Calculated properties

## gaseous Mg(NMe2)(OH), name: (dimethylamido)(hydroxo)magnesium
binary-encounter-Bethe (BEB) theory on G0W0 levels//ωB97X-D3(BJ) results
remark: not checked against measurements
electron-impact ionization rate coefficient (Maxwellian electrons, kT = 2 eV): 6.4e-16 m³/s
electron-impact ionization rate coefficient (Maxwellian electrons, kT = 3 eV): 4e-15 m³/s
electron-impact ionization rate coefficient (Maxwellian electrons, kT = 5 eV): 2.2e-14 m³/s
electron-impact ionization rate coefficient (Maxwellian electrons, kT = 10 eV): 1e-13 m³/s